DFT results

Pd$_{5}$Au in C2/m by MACE-MPA-0 (machine-learned potential) -> cell volume per atom 15.9 Å³/atom
TiNbCN in C2/m, Ti-site Sn (next to 5 C and 1 N), substituted fraction x = 1/12 by SevenNet-l3i5 (machine-learned potential) -> substitution energy 6.06 eV
Mo$_{2}$SeS$_{3}$ in Pm, two-dimensional crystal, thickness 1 layer by mTASK (remark: doubtful) -> ionization energy 5.99 eV
W$_{7}$Mo in Im$\bar{3}$m, neutral W monovacancy (next to 2 Mo and 6 W), 32-atom cell, Mo-rich growth conditions by DFT (PBEsol) (remark: doubtful) -> formation energy 3.48 eV
CsCaI$_{3}$ (10$\bar{1}$0) in R$\bar{3}$c, 5.0 Å thick film by PET-OMat-S (machine-learned potential) -> γ$_{surf}$ 0.11 J/m^2
ScTe$_{2}$ in C2/m, Sc-site W, substituted fraction x = 1/10 by DFT (r2SCAN) -> density of states N(E) averaged over approximately E$_{F}$ ± 0.4 eV 0.300 states/eV per atom
half-Heusler ErNiSb in F$\bar{4}$3m by HISS -> density of states N(E) averaged over approximately E$_{F}$ ± 0.4 eV 0.027 states/eV per atom, spin polarisation of the electronic states near the Fermi level 6.98 %, maximum spin magnetic moment on a single atom 3.014 Bohr magnetons
TiMnSb in P4/nmm, (100) surface, 8.1 Å film by DFT (PBEsol) -> vacuum work function 4.05 eV
Ga$_{3}$AlN$_{2}$P$_{2}$ (11$\bar{2}$0) in R3m, 8.8 Å thick film by DFT (r2SCAN) -> electron affinity 4.47 eV
ZrTiN$_{2}$ in P4mm, Zr-site Mo (site 4 of 4), 12.5% Mo substitution by DFT (r2SCAN) -> density of states N(E) averaged over approximately E$_{F}$ ± 0.4 eV 0.422 states/eV per atom
Ga$_{5}$Al$_{2}$As$_{3}$Sb$_{4}$ in Imm2, neutral Al antisite on the As site (next to 1 Al and 3 Ga), 28 atoms per supercell by DFT-LDA -> computed ε(lowest unoccupied) − ε(highest occupied) 0.000 eV
Ga$_{3}$AlN$_{2}$As$_{2}$ (010) in Cm, 7.1 Å thick film by DFT-LDA -> electron affinity 4.34 eV
α-FeMoO₄ in C2/m, cobalt atom occupying an iron lattice site (site 1 of 2), 1 of 4 replaced by DFT (PBEsol) -> substitution energy 0.55 eV
Sc$_{2}$MnTeO$_{8}$ in Cmmm, neutral O monovacancy (next to 1 Mn and 2 Sc), 24 atoms per supercell by DFT (r2SCAN) -> mean outward relaxation of the nearest neighbours around the defect 0.175 Å, maximum atomic displacement in the host lattice 0.313 Å
TaSi2C3 in Cmc21, (010) surface, 8.5 Å film by DFT (PBEsol) -> vacuum work function 4.31 eV
Nb$_{3}$MoAl$_{2}$C$_{2}$ (11$\bar{2}$0) in P3m1, 7.7 Å thick film by DFT (PBEsol) -> computed electronic band gap 0.00 eV
Ti$_{2}$Se in C2/m by DFT-LDA (remark: doubtful: it includes the strain energy of another functional's geometry) -> heat of formation -0.85 eV/atom
Sn$_{2}$Ge$_{2}$S$_{3}$Se$_{5}$ in Pm, two-dimensional crystal, thickness 1 layer by r²SCAN+D3(BJ) (remark: doubtful) -> electron affinity 5.68 eV
MnNi$_{2}$Zn in Fm$\bar{3}$m by DFT (PBEsol) -> a-axis length 5.687 Å
Ni$_{2}$B in I4/mcm, B-site S, substituted fraction x = 1/8 by r²SCAN+SOC -> density of states N(E) averaged over approximately E$_{F}$ ± 0.4 eV 0.564 states/eV per atom
BiInNi$_{2}$O$_{6}$ in R3, Bi-site Pb, substituted fraction x = 1/4 by PBEsol+DMFT -> largest paramagnetic-state d-shell local moment at long times 1.658 Bohr magnetons, maximum short-time (τ = 0) d-shell moment 1.785 Bohr magnetons
Pb$_{4}$ZnSnHg$_{2}$Te$_{8}$ in C2/m by PET-MAD-S 1.6 (machine-learned potential) (remark: doubtful: the cell and its end members may not have kept one structure) -> formation energy referenced to the P2/m phases of Pb$_{2}$SnHgTe$_{4}$ and Pb$_{2}$ZnHgTe$_{4}$ 4.841 meV per atom
cryolite-type Na$_{3}$VF$_{6}$, Na-site Hg (7-fold site), 16.7% Hg substitution by HSEsol -> computed maximum bandgap in the neighbourhood of the Fermi energy 1.940 eV, computed ε(lowest unoccupied) − ε(highest occupied) 1.466 eV, total magnetization of the cell 3 Bohr magnetons, maximum spin magnetic moment on a single atom 1.633 Bohr magnetons
Co$_{2}$Pt$_{2}$Cu (010) in Imm2, 7.2 Å thick film by HISS -> computed electronic band gap 0.00 eV